Calculated properties

* Si0.625Ge0.25Sn0.125–Si0.875Ge0.09375Sn0.03125 heterointerface, (001) orientation, at the in-plane lattice constant of Si: HSE06+SOC ΔE_c (Si0.875Ge0.09375Sn0.03125 relative to Si0.625Ge0.25Sn0.125) -0.0315 eV, ΔE_v (Si0.625Ge0.25Sn0.125 relative to Si0.875Ge0.09375Sn0.03125) 0.457 eV, theoretical E_g(Si0.625Ge0.25Sn0.125) 0.477 eV, theoretical E_g(Si0.875Ge0.09375Sn0.03125) 0.903 eV
* Ga0.8125Al0.1875As–Ge heterointerface, (110) orientation, at the in-plane lattice constant of Ge: HSE06+SOC (remark: this method failed a lab check: barrier for electrons) ΔE_c (Ge relative to Ga0.8125Al0.1875As) -0.0992 eV
* Si0.6875Ge0.1875Sn0.125/Si0.1875Ge0.8125 on Ge(001): HSE06+SOC ΔE_c (Si0.1875Ge0.8125 relative to Si0.6875Ge0.1875Sn0.125) 0.318 eV, ΔE_v (Si0.6875Ge0.1875Sn0.125 relative to Si0.1875Ge0.8125) -0.209 eV, theoretical E_g(Si0.6875Ge0.1875Sn0.125) 0.715 eV, theoretical E_g(Si0.1875Ge0.8125) 0.824 eV
* Sn0.0625Ge0.9375–Ge0.4375Si0.5625 heterointerface, (001) orientation, at the in-plane lattice constant of Ge: HSE06+SOC ΔE_c (Ge0.4375Si0.5625 relative to Sn0.0625Ge0.9375) -0.354 eV, ΔE_v (Sn0.0625Ge0.9375 relative to Ge0.4375Si0.5625) 0.469 eV, theoretical E_g(Sn0.0625Ge0.9375) 0.534 eV, theoretical E_g(Ge0.4375Si0.5625) 0.649 eV
* AlP0.625As0.375–GaP0.875As0.125 heterointerface, (001) orientation, at the in-plane lattice constant of GaAs: HSE06+SOC ΔE_c (GaP0.875As0.125 relative to AlP0.625As0.375) 0.258 eV, ΔE_v (AlP0.625As0.375 relative to GaP0.875As0.125) -0.538 eV, theoretical E_g(AlP0.625As0.375) 1.90 eV, theoretical E_g(GaP0.875As0.125) 1.61 eV
* Ga0.875In0.125As–In0.1875Al0.1875Ga0.625As0.75Sb0.25 heterointerface, (001) orientation, at the in-plane lattice constant of GaAs: HSE06+SOC ΔE_c (In0.1875Al0.1875Ga0.625As0.75Sb0.25 relative to Ga0.875In0.125As) 0.218 eV, ΔE_v (Ga0.875In0.125As relative to In0.1875Al0.1875Ga0.625As0.75Sb0.25) -0.297 eV, theoretical E_g(Ga0.875In0.125As) 1.09 eV, theoretical E_g(In0.1875Al0.1875Ga0.625As0.75Sb0.25) 1.01 eV
* Cd0.8125Zn0.1875Se–Cd0.5Mg0.5S0.25Se0.5Te0.25 heterointerface, (001) orientation, at the in-plane lattice constant of InP: HSE06+SOC ΔE_c (Cd0.5Mg0.5S0.25Se0.5Te0.25 relative to Cd0.8125Zn0.1875Se) 0.557 eV, theoretical E_g(Cd0.8125Zn0.1875Se) 1.46 eV, theoretical E_g(Cd0.5Mg0.5S0.25Se0.5Te0.25) 1.86 eV
* β-In0.5Ga1.5O3/β-In0.25Ga1.75O3 on β-In0.25Ga1.75O3(001): a dielectric-dependent hybrid+SOC ΔE_c (β-In0.25Ga1.75O3 relative to β-In0.5Ga1.5O3) 0.127 eV, theoretical E_g(β-In0.5Ga1.5O3) 4.56 eV, theoretical E_g(β-In0.25Ga1.75O3) 4.74 eV
* CdS0.8125Se0.1875/MgSe0.9375Te0.0625 on Hg0.6875Zn0.3125Se(001): HSE06+SOC ΔE_c (MgSe0.9375Te0.0625 relative to CdS0.8125Se0.1875) 1.21 eV, ΔE_v (CdS0.8125Se0.1875 relative to MgSe0.9375Te0.0625) 0.123 eV, theoretical E_g(CdS0.8125Se0.1875) 1.86 eV, theoretical E_g(MgSe0.9375Te0.0625) 3.19 eV
* Zn0.1875Mg0.8125S0.75Te0.25–Hg0.3125Zn0.6875S0.5Se0.5 heterointerface, (001) orientation, at the in-plane lattice constant of GaAs: HSE06+SOC ΔE_c (Hg0.3125Zn0.6875S0.5Se0.5 relative to Zn0.1875Mg0.8125S0.75Te0.25) -1.16 eV, ΔE_v (Zn0.1875Mg0.8125S0.75Te0.25 relative to Hg0.3125Zn0.6875S0.5Se0.5) 0.00424 eV, theoretical E_g(Zn0.1875Mg0.8125S0.75Te0.25) 2.80 eV, theoretical E_g(Hg0.3125Zn0.6875S0.5Se0.5) 1.64 eV
* AlP0.25As0.75–Ga0.0625Al0.9375As heterointerface, (001) orientation, at the in-plane lattice constant of AlAs0.8125P0.1875: HSE06+SOC ΔE_c (Ga0.0625Al0.9375As relative to AlP0.25As0.75) 0.118 eV, ΔE_v (AlP0.25As0.75 relative to Ga0.0625Al0.9375As) -0.164 eV, theoretical E_g(AlP0.25As0.75) 1.98 eV, theoretical E_g(Ga0.0625Al0.9375As) 1.93 eV
* InP–Al0.1875In0.8125As heterointerface, (001) orientation, at the in-plane lattice constant of InP: HSE06+SOC ΔE_c (Al0.1875In0.8125As relative to InP) -0.204 eV, ΔE_v (InP relative to Al0.1875In0.8125As) -0.429 eV, theoretical E_g(InP) 1.38 eV, theoretical E_g(Al0.1875In0.8125As) 0.751 eV
* In0.125Al0.8125Ga0.0625N–GaN heterointerface, (0001) orientation, at the in-plane lattice constant of GaN: HSE06+SOC ΔE_c (GaN relative to In0.125Al0.8125Ga0.0625N) -0.566 eV, theoretical E_g(In0.125Al0.8125Ga0.0625N) 4.22 eV, theoretical E_g(GaN) 3.22 eV
* AlSb–InP0.5625As0.4375 heterointerface, (001) orientation, at the in-plane lattice constant of InP0.5625As0.4375: HSE06+SOC ΔE_c (InP0.5625As0.4375 relative to AlSb) -0.939 eV, ΔE_v (AlSb relative to InP0.5625As0.4375) 0.584 eV, theoretical E_g(AlSb) 1.23 eV, theoretical E_g(InP0.5625As0.4375) 0.876 eV
* β-Al1.25Ga0.75O3/β-Al1.5Ga0.5O3 on β-Al1.25Ga0.75O3(010): a dielectric-dependent hybrid+SOC ΔE_c (β-Al1.5Ga0.5O3 relative to β-Al1.25Ga0.75O3) 0.188 eV, theoretical E_g(β-Al1.25Ga0.75O3) 6.74 eV, theoretical E_g(β-Al1.5Ga0.5O3) 7.00 eV
* In0.1875Al0.125Ga0.6875As–In0.6875Al0.125Ga0.1875As0.5P0.5 heterointerface, (001) orientation, at the in-plane lattice constant of GaAs: HSE06+SOC ΔE_c (In0.6875Al0.125Ga0.1875As0.5P0.5 relative to In0.1875Al0.125Ga0.6875As) -0.0869 eV, ΔE_v (In0.1875Al0.125Ga0.6875As relative to In0.6875Al0.125Ga0.1875As0.5P0.5) 0.131 eV, theoretical E_g(In0.1875Al0.125Ga0.6875As) 1.23 eV, theoretical E_g(In0.6875Al0.125Ga0.1875As0.5P0.5) 1.27 eV